Calculated properties

We ran ωB97M-V//PBE0-D3(BJ) on the gas-phase reaction WEt5 → WHEt4 + C2H4 (remark: not checked against measurements) and found that its reaction enthalpy ΔH$_{r}$ at T = 298 K is 83.1 kJ/mol, its reaction Gibbs energy, Δ$_{r}$G, at T = 298 K and p = 1 bar is 38 kJ/mol, its reaction Gibbs energy, Δ$_{r}$G, at T = 500 K and p = 1 bar is 5 kJ/mol and its reaction Gibbs energy, Δ$_{r}$G, at T = 700 K and p = 1 bar is -27 kJ/mol.
We ran PBEsol + transition-state theory with r2SCAN vibrations on interstitial Si in Hf2Si (I4/mcm) (remark: the same calculation in r2SCAN missed its lab check on diffusion in compounds; a lower path may exist) and found that its log10 of the basal-plane defect diffusion coefficient in cm²/s at 300 °C is -16.2.
We ran r2SCAN ΔSCF on an In atom (with a share of the trapped electrons; neighbours O at 2.21, 2.28 and 2.37 Å; nearest metal Zn at 3.04 Å; 4.13 Å from the defect) at interstitial H (charge -1; as a hydroxyl; nearest metals Ga at 2.4 Å, Zn at 2.6 Å, In at 3.0 Å, Ga at 3.1 Å and Zn at 3.3 Å) in a-InGaZnO (In:Ga:Zn = 1:3:2) (remark: not checked against measurements; a learned potential made the glass; metals trap two of the electrons, and in HSE06 such forms are almost never as stable as charge +1; includes a lasting rearrangement of the glass; without the cell's charged background, about 0.2 eV higher per unit of positive charge) and found that its core-electron binding energy shift ΔCEBE of In 3d from the In mean in the defect-free film is -0.35 eV.
We ran HSE06 on r2SCAN geometries on an In atom (neighbours O at 2.10, 2.11, 2.16, 2.16 and 2.20 Å; nearest metal In at 3.02 Å; 2.45 Å from the defect) at an O vacancy (charge +1; the missing O was bonded to 3 In and 1 Zn; nearest metals Zn at 2.0 Å, In at 2.1 Å, In at 2.5 Å, In at 3.0 Å and Zn at 3.6 Å) in a-InGaZnO (In:Ga:Zn = 4:2:3) (remark: not checked against measurements; a learned potential made the glass; it may ionize in a larger cell; this method's Ga and In couplings were 30 to 70% too small in two measured radicals; the isotropic part lacks core polarization; this form is never the stable one in HSE06) and found that its ¹¹⁵In Fermi contact hyperfine coupling is 234 MHz, its ¹¹⁵In HFCC (smallest-magnitude principal component) is 225 MHz, its ¹¹⁵In hyperfine coupling tensor principal component (intermediate in magnitude) is 225 MHz and its ¹¹⁵In hyperfine coupling tensor principal component (largest in magnitude) is 251 MHz.
When the band of the antisymmetric Si-H stretch of SiH2 bonded to two Si (one mode per cell) at the reacting site after the step Si2H6(g) → Si2H5* + H* (at the two atoms of one dimer (bare Si and bare Si)) on Si(001)-2×1 with adsorbed H on all spectator sites (lateral cell size 2.4 nm²) is calculated with GGA-PBEsol (remark: the product may have lower forms), the harmonic frequency is 2128 cm⁻¹.
We ran scalar-relativistic Hartree-Fock on a free pair of neutral sulfur and silver atoms (energy: CM frame, scattering: classical, potential: repulsive part, state: lowest found) (remark: not checked against measurements) and found that its transport cross-section σ$_{tr}$ at E = 100 eV is 3.80 Å², its transport cross-section σ$_{tr}$ at E = 300 eV is 2.36 Å², its transport cross-section σ$_{tr}$ at E = 1000 eV is 1.25 Å² and its transport cross-section σ$_{tr}$ at E = 3000 eV is 0.606 Å².
When a Zn atom (neighbours O at 1.91, 1.94, 1.96 and 2.04 Å; nearest metal Zn at 3.13 Å; 2.82 Å from the defect) at an O vacancy holding two H (charge +1; as two H on metals; the missing O was bonded to 2 Ga and 1 Zn; nearest metals Ga at 1.7 Å, Zn at 1.8 Å, Ga at 2.9 Å, Zn at 3.5 Å and Zn at 3.5 Å) in amorphous oxide of Ga and Zn in the atomic ratio 1:5 is calculated with HSE06 on r2SCAN geometries (remark: a learned potential made the glass; the isotropic part lacks core polarization; this form is never the stable one in HSE06), the ⁶⁷Zn isotropic hyperfine parameter A$_{iso}$ is -5.1 MHz, the zinc-67 principal hyperfine parameter A of smallest magnitude is -5.0 MHz, the ⁶⁷Zn hyperfine principal value (intermediate in magnitude) is -5.0 MHz and the ⁶⁷Zn hyperfine coupling A$_{zz}$ (largest-magnitude principal value) is -5.2 MHz.
We ran ωB97M-V//ωB97X-D3(BJ) on gaseous BClBr (name: bromochloroboron) (remark: not checked against measurements) and found that its vertical ionization energy is 8.48 eV, its electron affinity at the fixed neutral geometry is 0.84 eV, its AEA is 1.57 eV and its E(neutral) − E(anion) at the anion's equilibrium geometry is 2.43 eV.
When interstitial H in a stack of amorphous HfO2 between TaN(001) electrodes (3.2 Å inside the electrode from interface 1, 8.0×10¹³ per cm²) is calculated with HSE (remark: one site in one model), the QTAIM atomic charge of H is -0.56 e.
When Mo(CO)6 adsorbed on a full inhibitor layer of acetic acid (bound by AcOH + OH* → C2H3O2* + H2O; 3.4 per nm²), less one molecule per cell, on amorphous SiO2 with 4.1 OH per nm² (1.45 nm² cell, gas at 10 Pa) is calculated with transition-state theory on r2SCAN+rVV10 (remark: not checked against measurements; one patch of a glass that a learned potential made; the slab has a lower form; with estimated vibrations), the log₁₀ of the equilibrium fractional surface coverage of the undissociated molecule at 250 °C, reactions excluded is -7.1.
When the 13 O atoms (those within 4 Å of the defect) at an O vacancy holding one H (charge +1; as H on metal; the missing O was bonded to 1 In and 2 Ga; nearest metals Ga at 1.9 Å, In at 2.0 Å, Ga at 2.9 Å, In at 3.1 Å and Zn at 3.3 Å) in a-InGaZnO (In:Ga:Zn = 1:2:1) is calculated with r²SCAN (remark: not checked against measurements; a learned potential made the glass; includes a lasting rearrangement of the glass; without the cell's charged background, about 0.2 eV higher per unit of positive charge), the average defect-induced change in the initial-state O 1s binding energy of the same atoms is 0.00 eV.
We ran ωB97X-D3(BJ) on gaseous WOCl3⁺ (singlet, cation of: trichlorooxotungsten) and found that its zero-point vibrational energy is 0.219 eV, its lowest harmonic frequency is 128 cm⁻¹ and its harmonic wavenumber of the highest-frequency mode is 1139 cm⁻¹.